Simulation summary

1. Bi2NbO8V(1 0 0) surface (space group I-4m2), 7.4 Å film: PET-MAD-S 1.6+D3(BJ) (machine-learned potential) surface energy 0.50 J/m²
2. AuKS(1 0 0) surface (space group Cmcm), 12.5 Å film: r²SCAN surface energy 0.23 J/m²
3. FeMnNiPt(1 1 0) surface (space group P4mm), 9.5 Å film: r²SCAN (remark: doubtful: it includes the strain energy of another functional's geometry) surface energy 2.02 J/m²
4. Al4MoRu(1 0 0) surface (space group Cmmm), 9.1 Å film: r2SCAN+rVV10 (remark: doubtful: it includes the strain energy of another functional's geometry) surface energy 1.89 J/m²